Computed values

Compound	Space group	System	Method	Result
ilmenite-type ZnTiO3	R-3, #148	-	HSE06+BSE	binding energy E_bind of the lowest momentum-direct exciton 0.530 eV; lowest dipole-allowed exciton energy 4.263 eV; refractive index n at 589 nm with electron-hole interaction 2.333
SrPtGaSn2	Fmm2	-	r²SCAN	V/N 24.2 Å³ per atom
cesium calcium sulfide Cs2CaS2	Ibam, #72	-	PET-OMat-S (machine-learned potential)	largest normal-mode wavenumber at the simulation cell's Brillouin-zone center 291.5 cm⁻¹
potassium indium sulfide KInS2	I-4m2, #119	-	r²SCAN	conduction-band effective mass 0.27 m_e
P2Te	P21/m, #11	-	DFT-LDA	density of states within about 0.2 eV of the Fermi energy 0.079 states/eV per atom
lead tin selenide PbSnSe2	P4/mmm, #123	+0.8% equibiaxial strain in (001)	BEEF-vdW	V/N 30.3 Å³ per atom
CaCl2-type PtO2	-	-1.5% axial strain in the [001] direction	WC	min. optical phonon freq. at Γ (imag. as negative) 180.3 cm⁻¹
Li3EuBi2S6	C2/m	-	BEEF-vdW	density of states within about 0.4 eV of the Fermi energy 0.768 states/eV per atom; spin polarization near EF 73.39 %; maximum site-projected spin moment 6.316 μ_B
K2MoOF5	I4mm, #107	-	BEEF-vdW	maximum site-projected spin moment 0.880 μ_B
CdLaY intermetallic	Cmcm, #63	-	revTPSS	density of states within about 0.2 eV of the Fermi energy 0.948 states/eV per atom
magnesium zinc oxide Mg6ZnO7	I4/mmm, #139	+0.8% equibiaxial strain in (110)	r²SCAN	cell length a 2.980 Å; unit-cell parameter c 29.69 Å; theoretical density 4.072 g/cm^3; mean nearest-neighbor separation 2.093 Å; minimum first-shell distance around Zn 2.093 Å; longest Zn–X distance (X = first-shell neighbor) 2.155 Å
BaZrP2	R-3m	-	HSE	V/N 24.7 Å³ per atom
LiY2AuO2Te2	P-4m2	+2.4% uniaxial strain along [100], other dimensions held	OFR2	energy difference ΔE with respect to the unstrained lattice 4.524 meV atom⁻¹; uniaxial stress (+ tensile, − compressive) 3.268 GPa
Cd2Hg2ZnSTe4	Cm	-	r²SCAN	theoretical density 6.454 g/cm^3; mean nearest-neighbor separation 2.651 Å; cell length a 14.82 Å; cell parameter along the b axis 4.491 Å; unit-cell parameter c 10.95 Å; lattice parameter β (conventional cell) 119.4 °
vanadium chromium carbide VCrC	P3m1, #156	-	MACE-MPA-0 (machine-learned potential)	modulus of rigidity (Hill average) 112.3 GPa; E_Hill 296.5 GPa; elastic tensor component C11 429.4 GPa; elastic tensor component C12 148.3 GPa; elastic tensor component C13 197.6 GPa; elastic tensor component C33 551.4 GPa
HfTaTi4	C2/m	-	HSE	calculated electronic band gap 0.00 eV